First-principles data

We ran GGA-PBE on tetragonal Co2PtPdSi2 in #115 and found that its formation energy is -0.48 eV per atom.

When TiSiO4 in C2 is calculated with GGA-PBEsol (remark: doubtful: it includes the strain energy of another functional's geometry), the formation energy is -2.96 eV per atom.

When NaLi5MnCl8 in Immm is calculated with GGA-PBE, the formation energy is -1.70 eV per atom.

We ran GGA-PBE on ScNbSi2 in Pmn21 and found that its formation energy is -0.74 eV per atom.